crystal & space group & system & theory & remark & result & experimental value \\
\hline
GeSc$_{2}$SeTe$_{3}$ & - & freestanding sheet, biaxial strain ε$_{∥}$ = +1% & rev-vdW-DF2 & doubtful & valence band maximum below the vacuum level 4.89 eV & - \\
Ga$_{4}$Se$_{3}$Te & No. 164 & P-3m1 configuration, 0% heteroatomic pairs & rev-vdW-DF2 & - & calculated lowest direct band-gap energy E$_{dir}$ 0.392 eV & - \\
wurtzite BN & - & ε$_{biax}$ = +2.4% in the (0001) plane & r2SCAN & - & calculated band gap 5.86 eV & unstrained BN (h-BN, P63/mmc): band gap = 5.97 eV (approximate) \\
GeSiSn$_{2}$ & No. 25 & ε$_{biax}$ = +1% in the (001) plane & r2SCAN & doubtful & density of states N(E) averaged over approximately E$_{F}$ ± 0.2 eV 0.031 states/eV per atom & - \\
MgHgF4 & Cmmm & -0.8% biaxial strain in the (100) plane & PBE & - & E(ε) − E(0) 1.376 meV atom⁻¹; average in-plane stress (tensile positive) -1.693 GPa & - \\
AlBN$_{2}$ & No. 156 & at 4.5 GPa & PBEsol & doubtful & density of states N(E) averaged over approximately E$_{F}$ ± 0.4 eV 0.257 states/eV per atom & - \\
Sb$_{2}$Se$_{3}$ & - & freestanding sheet, biaxial strain ε$_{∥}$ = -1% & PBEsol+D3 & - & electron affinity χ 4.27 eV & - \\
O$_{3}$ScTi & No. 160 & - & MACE-MPA-0 (machine-learned potential) & - & min. optical phonon freq. at Γ (imag. as negative) -89.29 1/cm & - \\
HgMgS$_{8}$Zn$_{6}$ & No. 156 & - & PET-MAD-S 1.6 (machine-learned potential) & - & elastic stiffness c44 21.93 GPa; Hill-averaged Poisson ratio 0.326; polycrystalline P-wave velocity 4.915 km/s; transverse elastic wave velocity in the polycrystal 2.495 km/s; Debye temperature from elastic constants 303.1 K & - \\
AgLa$_{2}$Pb & No. 123 & at 6 GPa & PET-OMAD-S (machine-learned potential) & - & volume 25.5 A^3/atom & - \\
HfMoSe4 & P-6m2 & at 6 GPa & r²SCAN+rVV10 & - & DOS at the Fermi level 0.205 states/eV per atom & - \\
NaFeTlO3 & Fddd & - & r2SCAN & - & calculated gap between occupied and unoccupied bands at the sampled k-points (may overestimate the band gap, reported as 0 below 0.1 eV) 0.00 eV & - \\
Re$_{2}$SeTa$_{2}$Te$_{7}$ & No. 156 & at 4.5 GPa & r²SCAN+rVV10 & - & volume 23.7 A^3/atom & - \\
Ba$_{2}$O$_{6}$TiZr & No. 123 & in the Ba$_{2}$HfZrO$_{6}$ lattice & PBEsol & - & Voigt–Reuss–Hill shear modulus 89.54 GPa; VRH-averaged elastic modulus E 217.9 GPa; elastic stiffness c11 250.6 GPa; elastic stiffness c12 71.24 GPa; elastic stiffness c13 69.44 GPa & - \\
Ge$_{3}$S$_{4}$Sn & No. 6 & in the SnGe$_{3}$Se$_{4}$ lattice & LDA & doubtful & directionally averaged hole effective mass (harmonic mean) 0.720 m0 & - \\
AlCo$_{3}$ & No. 164 & -3% [11-20] uniaxial strain & PBE & - & volume 11.4 A^3/atom & - \\